[r2SCAN+rVV10] sodium indium bromide Na5InBr6 (space group #12): average net Bader charge per Na atom = 0.88 e, average net Bader charge per In atom = 0.70 e, average net Bader charge per Br atom = -0.85 e
[r²SCAN] Cu1 F2 O3 Re1 (space group #11): average net Bader charge per Cu atom = 1.10 e, average net Bader charge per Re atom = 3.10 e, average net Bader charge per O atom = -0.93 e, average net Bader charge per F atom = -0.71 e